| Compound | Space group | Theory | ΔE<sub>f</sub> [eV atom⁻¹] |
|---|---|---|---|
| BiNbO4 | P-1 | SevenNet-0 (machine-learned potential) | -2.10 |